Calculated properties

zinc-blende gallium(III) antimonide in F-43m, Ga-site Ge, optimal growth conditions for doping, Ge at 0 eV and Ga at -0.42 eV on a chemical-potential scale where the pure elements are 0; r2SCAN+rVV10 with HSE06 band edges (remark: an unsure finite-size correction; not checked against measurements); formation energy (charge +1, Fermi level at VBM): 0.14 eV; formation energy (charge 0, Fermi level at VBM): 1.01 eV; formation energy (charge -1, Fermi level at VBM): 2.17 eV; formation energy for EF in the middle of the band gap: 0.58 eV
tetragonal germanium(IV) oxide, interstitial P, P chemical potential of 0 eV relative to its elemental reference; r2SCAN with HSE06 band edges (remark: a lower state may be missing; an unsure finite-size correction; not checked against measurements); formation energy (charge +5, Fermi level at VBM): -7.46 eV; formation energy (charge +4, Fermi level at VBM): -4.79 eV; formation energy (charge +3, Fermi level at VBM): -3.51 eV; formation energy for EF in the middle of the band gap: 1.93 eV
S3 Se1 Zn4 in P-43m, Se-site As, chemically ordered alloy, growth conditions giving the lowest formation energy, Δμ(As) = -0.22 eV, Δμ(Se) = -1.48 eV with respect to elemental As and Se; r2SCAN with HSE06 band edges (remark: not checked against measurements); formation energy (charge +3, Fermi level at VBM): 1.36 eV; formation energy (charge +2, Fermi level at VBM): 0.99 eV; formation energy (charge +1, Fermi level at VBM): 0.82 eV; formation energy (charge -1, Fermi level at VBM): 2.19 eV; formation energy for EF in the middle of the band gap: 0.67 eV
2H-tungsten(IV) selenide, W-site Cr, optimal growth conditions for doping, Cr at -2.11 eV and W at -1.83 eV on a chemical-potential scale where the pure elements are 0; r2SCAN+rVV10 with HSE06 band edges (remark: a lower state may be missing; not checked against measurements); formation energy (charge 0, Fermi level at VBM): 0.96 eV; formation energy for EF in the middle of the band gap: 0.96 eV
monoclinic gallium sesquioxide, Ga-site Fe, 4i site, CN = 6 (O), d_avg = 2.00 Å, optimal growth limit for incorporation, with μ_Fe − μ_Fe(elemental) = -2.59 eV and μ_Ga − μ_Ga(elemental) = -3.57 eV; r2SCAN with HSE06 band edges (remark: not checked against measurements); formation energy (charge +2, Fermi level at VBM): -1.90 eV; formation energy (charge +1, Fermi level at VBM): -1.08 eV; formation energy (charge 0, Fermi level at VBM): 0.28 eV; formation energy (charge -1, Fermi level at VBM): 4.29 eV; formation energy for EF in the middle of the band gap: 0.28 eV
sellaite (magnesium difluoride), interstitial H, at the chemical-potential limit giving the lowest formation energy, Δμ(H) = -0.71 eV (elemental reference); r2SCAN with HSE06 band edges (remark: not checked against measurements); formation energy (charge +1, Fermi level at VBM): -2.91 eV; formation energy (charge 0, Fermi level at VBM): 3.79 eV; formation energy (charge -1, Fermi level at VBM): 10.45 eV; formation energy for EF in the middle of the band gap: 1.82 eV
disilicon dinitride oxide in Cmc21, Si-site Mn, optimal growth conditions for doping, Mn at -0.56 eV and Si at -1.69 eV on a chemical-potential scale where the pure elements are 0; r2SCAN with HSE06 band edges (remark: not checked against measurements); formation energy (charge +1, Fermi level at VBM): 1.46 eV; formation energy (charge 0, Fermi level at VBM): 3.03 eV; formation energy (charge -1, Fermi level at VBM): 5.71 eV; formation energy (charge -2, Fermi level at VBM): 9.86 eV; formation energy for EF in the middle of the band gap: 2.40 eV
tetraboron carbide in Cm, interstitial Ni, at the chemical-potential limit giving the lowest formation energy, Δμ(Ni) = -0.37 eV (elemental reference); r2SCAN with HSE06 band edges (remark: a lower state may be missing; not checked against measurements); formation energy (charge +2, Fermi level at VBM): 1.77 eV; formation energy (charge +1, Fermi level at VBM): 1.95 eV; formation energy (charge 0, Fermi level at VBM): 3.04 eV; formation energy (charge -1, Fermi level at VBM): 7.03 eV; formation energy (charge -2, Fermi level at VBM): 10.51 eV; formation energy for EF in the middle of the band gap: 3.04 eV
monoclinic zirconium(IV) oxide, Zr-site Rh, optimal growth conditions for doping, Rh at -0.32 eV and Zr at -8.68 eV on a chemical-potential scale where the pure elements are 0; r2SCAN with HSE06 band edges (remark: a lower state may be missing; not checked against measurements); formation energy (charge +5, Fermi level at VBM): -0.41 eV; formation energy (charge +3, Fermi level at VBM): -0.48 eV
Al7 In1 N8 in Cm, interstitial Co, ordered alloy phase, element-referenced cobalt chemical potential: -0.07 eV; r2SCAN with HSE06 band edges (remark: a lower state may be missing; an unsure finite-size correction; not checked against measurements); formation energy (charge +3, Fermi level at VBM): -0.62 eV
C-type yttrium sesquioxide, Y-site C, 24d site, 6 oxygen neighbours, average distance 2.28 Å, growth conditions that minimize the formation energy, with carbon at 0 eV and yttrium at -5.68 eV relative to the pure elements; r2SCAN with HSE06 band edges (remark: not checked against measurements); formation energy (charge +1, Fermi level at VBM): 0.61 eV; formation energy (charge 0, Fermi level at VBM): 4.97 eV; formation energy (charge -1, Fermi level at VBM): 7.72 eV; formation energy (charge -2, Fermi level at VBM): 12.75 eV; formation energy (charge -3, Fermi level at VBM): 17.87 eV; formation energy for EF in the middle of the band gap: 3.44 eV
diamond cubic elemental silicon, substitutional Er impurity, optimal growth conditions for doping, Er at -1.83 eV and Si at 0 eV on a chemical-potential scale where the pure elements are 0; r2SCAN with HSE06 band edges (remark: not converged with the cell's size; the guest's 4f shell is frozen; not checked against measurements); formation energy (charge +1, Fermi level at VBM): 3.85 eV; formation energy (charge 0, Fermi level at VBM): 4.29 eV; formation energy (charge -1, Fermi level at VBM): 4.96 eV; formation energy for EF in the middle of the band gap: 4.29 eV